{"compound": "Co3Ru", "space_group": "P-6m2", "method": "DFT (r2SCAN)", "magnetic moment [μB/atom]": 1.25}
{"compound": "Ta2Re2STe7", "space_group": "P3m1", "system": "on the lattice of V2Re2STe7", "method": "r2SCAN+rVV10", "magnetic moment [μB/atom]": 0.24}
{"compound": "Co3Rh3Pt2", "space_group": "Pmm2", "method": "WC", "magnetic moment [μB/atom]": 1.01}
{"compound": "Mn2Co2Nb2O9", "space_group": "P1", "method": "DFT (r2SCAN)", "magnetic moment [μB/atom]": 0.00}
{"compound": "NiCo4Pd", "space_group": "P3m1", "method": "DFT (r2SCAN)", "magnetic moment [μB/atom]": 1.41}
{"compound": "Co2Ir3NiAl6", "space_group": "Pm", "method": "OFR2", "magnetic moment [μB/atom]": 0.11}
{"compound": "MnGeSe4", "space_group": "P2/m", "system": "spins alternating (100) planes", "method": "hybrid DFT (HSE06)", "magnetic moment [μB/atom]": 0.00}
{"compound": "β-O", "space_group": "R-3m", "system": "+2% biaxial strain in the (0001) plane, other dimensions held", "method": "rVV10", "magnetic moment [μB/atom]": 1.00}
{"compound": "RbNaRhF6", "space_group": "P312", "method": "HISS", "magnetic moment [μB/atom]": 0.11}
{"compound": "C4H12Br4FeN", "space_group": "F-43m", "method": "rVV10", "magnetic moment [μB/atom]": 0.23}
{"compound": "NbCo4Ti5", "space_group": "P4/mmm", "system": "at 3 GPa", "method": "DFT (PBEsol)", "remark": "doubtful", "magnetic moment [μB/atom]": 0.04}
{"compound": "MoMnFeZn", "space_group": "F-43m", "method": "TM", "magnetic moment [μB/atom]": 0.23}
{"compound": "SbNiF6", "space_group": "R-3", "method": "BLYP+SOC", "magnetic moment [μB/atom]": 0.15}
{"compound": "Sr2FeAsO6", "space_group": "I4/m", "system": "spins alternating (110) planes", "method": "DFT (r2SCAN)", "magnetic moment [μB/atom]": 0.00}
{"compound": "Ni4Co2AuIn3", "space_group": "Pm", "system": "+0.75% biaxial strain in the (001) plane", "method": "DFT (PBEsol)", "magnetic moment [μB/atom]": 0.40}
{"compound": "Ca4TiRuO8", "space_group": "Cmmm", "method": "hybrid DFT (HSE06)", "magnetic moment [μB/atom]": 0.14}